DFT results

Compound	Symmetry	System	Functional	Remark	Result	experiment
MnPtAl	P63/mmc	-	MACE-MPA-0 (machine-learned potential)	-	average volume per atom 14.8 A^3/atom	-
Pd3Ni7	C2/m	-	PET-OMat-S (machine-learned potential)	without LO-TO splitting	top zone-centre optical mode 261 1/cm	-
Ga3Al2P4Sb	Imm2, No. 44	+4.5% equibiaxial strain in (001)	MN15	-	calculated band gap 2.50 eV	-
Ge2H6O2S	Cmcm	-1.5% uniaxial strain along [010]	HSE06+D3	-	average volume per atom 14.3 A^3/atom	-
Y4HfN5	I4/m, No. 87	-	PET-MAD-S 1.6 (machine-learned potential)	-	G_VRH 133.1 GPa; VRH Young's modulus 314.9 GPa; second-order elastic constant C11 347.0 GPa; second-order elastic constant C12 76.94 GPa; second-order elastic constant C13 73.55 GPa; second-order elastic constant C33 349.1 GPa	-
W2IrCo2Si4	P3m1, No. 156	-	hybrid DFT (HSE06)	-	enthalpy of formation -0.11 eV atom⁻¹	-
TaWCo6	Pmm2, No. 25	+2% equibiaxial strain in (001)	rev-vdW-DF2	-	electronic DOS in a window of about ±0.2 eV centered on the Fermi energy 0.919 states/eV per atom; spin polarisation near the Fermi level -1.23 %; maximum local spin moment 0.681 Bohr magnetons	-
Cd2Sn2STe3	Pmmm, No. 47	-	AM05	-	electronic DOS in a window of about ±0.2 eV centered on the Fermi energy 0.224 states/eV per atom	-
TaVW6S12Se4	Imm2	-	rVV10	-	electronic DOS in a window of about ±0.4 eV centered on the Fermi energy 0.168 states/eV per atom; spin polarisation near the Fermi level 3.43 %; maximum local spin moment 0.968 Bohr magnetons	-
Mn3Ni	I4/mmm, No. 139	-	DFT (PBEsol)	-	electronic DOS in a window of about ±0.2 eV centered on the Fermi energy 0.891 states/eV per atom; spin polarisation near the Fermi level 16.25 %; maximum local spin moment 1.747 Bohr magnetons	-
PbHgSe2	C2/m, No. 12	-	WC	-	average volume per atom 25.7 A^3/atom	-
Ti4N3	I4/mmm	-	SCAN	-	electronic DOS in a window of about ±0.2 eV centered on the Fermi energy 0.520 states/eV per atom	-
Li2SOH2	Pmn21	-	DSH	-	calculated band gap 6.09 eV	-
NaCrSe2	P-3m1, No. 164	-	WC	-	maximum local spin moment 2.780 Bohr magnetons; magnetocrystalline anisotropy energy (positive for an easy axis) 0.006 meV/atom; MAE density (easy axis if positive) 0.044 MJ/m³; orbital moment m_orb of the most strongly magnetic element 0.000 Bohr magnetons	NaCrSe2 (R-3m): ordered moment 2.36 μB (for Cr, powder neutron diffraction)
Au2NiSn	R3m, No. 160	+1.8% shear deformation between [1-100] and [0001]	HISS	-	calculated band gap 0.00 eV	-
Mo3Cd	Pm-3n, No. 223	-	PET-OMat-S (machine-learned potential)	-	enthalpy of formation 0.40 eV atom⁻¹	-